Simulation summary

| crystal | space group | case | functional | remark | defect formation enthalpy ΔHf [eV] |
|---|---|---|---|---|---|
| Mg2ScTaO6 | R3 | neutral V_Sc, 40-atom cell, from the pure elements | DFT (LDA) | doubtful: it includes the strain energy of another functional's geometry | 14.46 |
| CaCu2Zn2 | I4/mmm | neutral V_Ca, 25-atom cell, from the pure elements | DFT (PBEsol) | - | 3.29 |
| MgZn2S3 | P31m | neutral S_Zn (site 2 of 2), 36-atom cell, from the pure elements | LAK | doubtful: it includes the strain energy of another functional's geometry | 4.72 |
| AuCu | Pmma | neutral V_Cu, 32-atom cell, Cu-rich | DFT (PBEsol) | - | 0.71 |
| YMn2Si | R3m | neutral V_Si, 32-atom cell, from the pure elements | PET-OMat-S (machine-learned potential) | - | 2.87 |
| Pt8Au | I4/mmm | neutral Au-on-Pt antisite (next to 1 Au and 11 Pt), 27-atom cell, Pt-rich | MACE-MPA-0 (machine-learned potential) | - | -0.08 |
| Sr3Ag8In3 | C2/m | neutral V_In (next to 4 Ag and 4 In), 28-atom cell, from the pure elements | DFT (PBEsol) | - | 0.97 |
| CaNi4Au8 | C2/m | neutral Au_i, 26-atom cell, from the pure elements | DFT (PBEsol) | doubtful: a label or description may not fit the structure that was computed | 2.44 |
| GaAl2N3 | C2/m | neutral Ga_Al (site 2 of 2), 48-atom cell, from the pure elements | DFT (PBEsol) | doubtful: the cell isn't fully relaxed | 2.47 |
| InAl2BAs4 | R3m | neutral V_B, 32-atom cell, from the pure elements | MACE-MPA-0 (machine-learned potential) | - | -1.42 |
| Mn2CrGeS6 | R3 | neutral S vacancy (site 2 of 2), 30-atom cell, from the pure elements | DFT (PBEsol) | - | 2.06 |
| Sr2ScAu4Ga3 | P-4m2 | neutral Sc_Ga (4-fold site), 30-atom cell, from the pure elements | hybrid DFT (HSE06) | doubtful: it includes the strain energy of another functional's geometry | 0.56 |
| Zr5Pb3 | P63/mcm | neutral H_i, 32-atom cell, Pb-rich | DFT (PBEsol) | - | -0.46 |
| Cd5Zn2Se3Te4 | R3m | neutral Cd vacancy (site 1 of 5), 42-atom cell, from the pure elements | DFT (PBEsol) | - | 3.13 |
| InGa6Sb7 | P1 | neutral V_Sb (site 2 of 7), 28-atom cell, from the pure elements | rVV10 | doubtful: it includes the strain energy of another functional's geometry | 1.36 |
| ZrNbW4 | F-43m | neutral V_W, 24-atom cell, from the pure elements | DFT (PBEsol) | - | 3.40 |
| CsMg2Cd2As3 | Pmmm | neutral Cd_As (8-fold site), 32-atom cell, from the pure elements | r2SCAN+rVV10 | doubtful: it includes the strain energy of another functional's geometry | 2.66 |
| LaTa2Ir2 | I4/mmm | neutral V_La, 25-atom cell, from the pure elements | DFT (r2SCAN) | - | 4.20 |
| CaRuBi2O8 | P2/m | neutral Ca_Bi, 24-atom cell, from the pure elements | hybrid DFT (HSE06) | doubtful: it includes the strain energy of another functional's geometry | -3.69 |
| ZrSn2SSe5 | Cm | neutral V_Sn (next to 6 Se), 27-atom cell, from the pure elements | HSE06+D3(BJ) | doubtful: it includes the strain energy of another functional's geometry | 3.98 |
| InGaSe3 | C2/m | neutral Ga_In, 30-atom cell, from the pure elements | r2SCAN+D3(BJ) | - | 0.33 |
| ordered ZnSe0.125Te0.875 | P3m1 | neutral V_Te (site 1 of 7), 48-atom cell, from the pure elements | r2SCAN+rVV10 | - | 3.53 |
| Pb4Cd3SeTe6 | P-1 | neutral H interstitial, 28-atom cell, from the pure elements | hybrid DFT (HSE06) | doubtful: it includes the strain energy of another functional's geometry | 1.35 |
| Ti4MoRu3 | P4/mmm | neutral Ru_Ti (next to 4 Mo and 4 Ru), 32-atom cell, from the pure elements | DFT (r2SCAN) | - | 0.77 |
| ordered In0.5Al0.5Se | Cc | neutral Ar_i, 32-atom cell, from the pure elements | rev-vdW-DF2 | doubtful: it includes the strain energy of another functional's geometry | 1.67 |
| LaPdNi3B | P6/mmm | neutral La vacancy (18-fold site), 36-atom cell, from the pure elements | DFT (PBEsol) | - | 3.18 |
| Hf3NbC4 | Cmmm | neutral Hf vacancy (site 1 of 2), 32-atom cell, from the pure elements | DFT (r2SCAN) | doubtful: the cell's symmetry or starting geometry may have kept it from a lower structure | 7.70 |
| ordered Hg0.2Zn0.8S | I-4 | neutral V_S (next to 1 Hg and 3 Zn), 30-atom cell, from the pure elements | SevenNet-l3i5 (machine-learned potential) | - | 2.30 |
| InGa6P7 | P1 | neutral P vacancy (site 3 of 4), 28-atom cell, from the pure elements | DFT (LDA) | doubtful: it includes the strain energy of another functional's geometry | 3.76 |
| Ti3V2CN4 | I4mm | neutral v_N (site 2 of 4), 50-atom cell, from the pure elements | PET-MAD-S 1.6 (machine-learned potential) | - | 2.53 |
| Hf2Ta2NbC5 | I4/mmm | neutral V_Ta, 50-atom cell, from the pure elements | DFT (PBEsol) | - | 5.23 |
| Rh2PtAl | I-4m2 | neutral Al_Pt, 32-atom cell, from the pure elements | LAK | doubtful: it includes the strain energy of another functional's geometry | -1.34 |